Crystal; Space group; Case; Theory; Result; experiment
hexagonal Mn2Ta; P63/mmc, no. 194; spin-restricted; r2SCAN meta-GGA; "mass density 12.54 g/cm³; energy of cohesion 4.71 eV per atom; D(EF) 1.564 per eV per atom"; -
RuMo7(P2O7)8; P-1; -; r2SCAN+U; "mass density 3.48 g/cm³; energy relative to competing phases 6 meV per atom"; -
tetragonal AsNb5Si2; I4/mcm, no. 140; -; r2SCAN+rVV10; "mass density 7.67 g/cm³; energy relative to competing phases 1 meV per atom; energy of cohesion 6.55 eV per atom; D(EF) 0.50 per eV per atom"; -
orthorhombic BCo2GdNi2; Cmmm, no. 65; -; r2SCAN meta-GGA; "mass density 8.96 g/cm³; energy relative to competing phases 39 meV per atom; energy of cohesion 5.13 eV per atom; D(EF) 0.66 per eV per atom"; -
LiF; Fm-3m; -; r2SCAN+rVV10; "mass density 2.75 g/cm³; energy of cohesion 4.46 eV per atom"; density = 2.6 g/cm³ (rock-salt), cohesive energy = 852 kJ/mol (atomization energy of the solid, per formula unit)
cubic Mo3NPdPt; P213, no. 198; -; r2SCAN meta-GGA; "mass density 12.54 g/cm³; energy relative to competing phases -7 meV per atom; energy of cohesion 5.58 eV per atom; D(EF) 0.23 per eV per atom"; -
BaCaVO(PO4)2; P21/c; -; r2SCAN+U; "mass density 3.95 g/cm³; energy relative to competing phases -8 meV per atom"; -
rhombohedral IrO12Y6; R-3, no. 148; -; r2SCAN meta-GGA; "mass density 5.95 g/cm³; energy relative to competing phases -24 meV per atom; energy of cohesion 6.73 eV per atom"; -
SrGaAsO; Cmcm; -; r2SCAN+rVV10; "mass density 5.40 g/cm³; energy relative to competing phases 167 meV per atom; energy of cohesion 4.38 eV per atom"; -
hexagonal LiO2Ta; P63/mmc, no. 194; -; r2SCAN meta-GGA; "mass density 9.63 g/cm³; energy relative to competing phases -28 meV per atom; energy of cohesion 6.39 eV per atom"; -
tetragonal MnPd3Pt4; I4/mmm, no. 139; -; r2SCAN meta-GGA; "mass density 15.97 g/cm³; energy relative to competing phases 7 meV per atom; energy of cohesion 5.05 eV per atom; D(EF) 0.97 per eV per atom"; -
rhombohedral Ge5Te6; R-3m, no. 166; -; HSE06 hybrid DFT; "mass density 6.17 g/cm³; energy relative to competing phases 53 meV per atom"; -
Pd2ZnSi; Cmcm; -; r2SCAN meta-GGA; "mass density 8.94 g/cm³; energy relative to competing phases 39 meV per atom; energy of cohesion 4.10 eV per atom; D(EF) 0.23 per eV per atom"; -
triclinic ordered In0.5GaAl0.5O3; P-1, no. 2; -; r2SCAN+rVV10; "mass density 5.74 g/cm³; energy relative to competing phases 28 meV per atom; energy of cohesion 5.32 eV per atom"; -
monoclinic CoSi31Ti16; C2, no. 5; -; r2SCAN meta-GGA; "mass density 4.20 g/cm³; energy relative to competing phases 77 meV per atom; energy of cohesion 5.17 eV per atom; D(EF) 0.39 per eV per atom"; -
Y5Ge2O12; C2/m; -; r2SCAN meta-GGA; "mass density 5.38 g/cm³; energy relative to competing phases 36 meV per atom; energy of cohesion 6.44 eV per atom; D(EF) 0.44 per eV per atom"; -